GGA-PBE predicts that Cs4WTeO6 (P3) has a hole eff. mass (directional harmonic avg.) of 1.292 m₀.